G0W0 with spin-orbit coupling run on Cd₂CaTe₃ in Cc finished: computed band gap = 2.41 eV
revTPSS run on AlTa₃C in Cmcm finished: E_form = -0.49 eV/atom